{"formula": "ordered AlP0.75As0.25", "sg": "Pm", "case": "-1.5% equibiaxial strain in (100)", "xc": "DFT-LDA", "theoretical bandgap energy [eV]": 1.19}
{"formula": "chalcopyrite CuGaSe2", "sg": "I-42d", "case": "+1.6% equibiaxial strain in (001)", "xc": "PBEsol0", "theoretical bandgap energy [eV]": 1.82, "experiment": "unstrained CuGaSe2 (chalcopyrite, I-42d): band gap 1.63 eV (298 K, one of two listed values)"}
{"formula": "Ta2NbAsO10", "sg": "Amm2", "case": "+3% (001) biaxial strain, out-of-plane dimension fixed", "xc": "DFT (PBEsol)", "theoretical bandgap energy [eV]": 2.22}
{"formula": "InGaSbAs", "sg": "R3m", "xc": "HSE06 hybrid DFT", "theoretical bandgap energy [eV]": 0.00}